formula  system  functional  remark  energy of the crystal that it was cut from relative to the bulk monoclinic (P21/c) phase [meV per cation]
unsupported 6-cation-layer Hf0.5Zr0.5O2 (110) slab cleaved from the tetragonal P42/nmc phase  indexed on a 3.6 × 3.6 × 5.2 Å cell, Hf and Zr in alternate planes, with 1 HF taken up on each face per 26 Å² cell  r²SCAN on r²SCAN+rVV10 geometries  not checked against measurements  114.1
a free-standing (100) film of 4 cation layers cut from non-polar orthorhombic (Pbcn) ZrO2  indexed on a 5.0 × 5.6 × 5.2 Å cell, bare  r²SCAN on r²SCAN+rVV10 geometries  not checked against measurements  125.9